formula & symmetry & case & functional & result \\
\hline
Zn$_5$Ag & P4/mmm & constrained to the Au$_5$Ag lattice & HSE06 & electronic density of states near the Fermi level (within about 0.2 eV) 0.289 states/eV per atom \\
MnCo$_4$Ga$_3$ & R$\bar{3}$m & -1.2% isotropic strain within the (0001) plane & r²SCAN & net magnetic moment μ 0.71 Bohr magnetons per atom \\